At the r2SCAN+D3(BJ) level, octafluoronaphthalene (C₁₀F₈) shows a mean radius of the first coordination shell around the fluorine site of 1.331 Å.

According to rVV10, C₆H₄FNO (#4) has a mean radius of the first coordination shell around the fluorine site of 1.372 Å.

According to r2SCAN+D3(BJ), C10H10F4N2Zn (P21/c) has a mean radius of the first coordination shell around the fluorine site of 1.889 Å.

According to r2SCAN+D3(BJ), C₇H₄F₂Se (#11) has a mean radius of the first coordination shell around the fluorine site of 1.340 Å.

At the rVV10 level, C₁₈H₁₀F₂N₂O₄ (#14) shows a mean radius of the first coordination shell around the fluorine site of 1.371 Å.

According to rVV10, C₂₀H₁₂F₂N₄O₄ (#9) has a mean radius of the first coordination shell around the fluorine site of 1.374 Å.

At the r2SCAN+D3(BJ) level, AlSF (#11) shows a mean radius of the first coordination shell around the fluorine site of 1.655 Å.

At the HSE06+D3 level, C₃F₅AuClN (#11) shows a mean radius of the first coordination shell around the fluorine site of 1.334 Å.

According to HSE06+D3, C3H5AuFN (P21/m) has a mean radius of the first coordination shell around the fluorine site of 1.966 Å.